DFT results

1. adsorbate-free Ru(0001), gain peak (mostly the C-O stretch of CO bonded to Ru) in the infrared difference spectrum (after less before, reacting groups only, field normal to the surface, 20 cm-1 line width) of the step W(CO)6 → W(CO)5* + CO*, 1.0 nm² supercell: r2SCAN+rVV10 (remark: not checked against measurements; the product may have lower forms) integrated absorption intensity A gained per cell, as for one IR line of equal height 11 km/mol
2. Si(110) covered with hydrogen except at the reacting site, gain peak (mostly the Si-H stretch of SiH bonded to Ge and two Si) in the infrared difference spectrum (after less before, reacting groups only, field normal to the surface, 20 cm-1 line width) of the step GeH4(g) → GeH3* + H* (at two bonded surface atoms (bare Ge and bare Ge)), 1.3 nm² supercell: r2SCAN+rVV10 (remark: not checked against measurements; the product may have lower forms) integrated absorption intensity A gained per cell, as for one IR line of equal height 8.6 km/mol
3. α-cristobalite SiO2(101) with 4.9 single silanols per nm², gain peak (mostly the O-H stretch of hydrogen-bonded OH bonded to Si; the lower in wavenumber of 2 such) in the infrared difference spectrum (after less before, reacting groups only, field normal to the surface, 20 cm-1 line width) of the step O-H* + RuCpEt(CO)2 → O-Ru(C5H5)(CO)2* + C2H6, 1.6 nm² cell: r2SCAN+rVV10 (remark: not checked against measurements; the product may have lower forms) integrated absorption intensity A gained per cell, as for one IR line of equal height 23 km/mol